Computed values

formula	space group	system	method	DOS near EF (about ±0.2 eV) [states/eV per atom]
hafnium tantalum carbide (HfTa2C3)	Immm, #71	(010)-oriented surface, 9.0 Å film	DFT (PBEsol)	0.187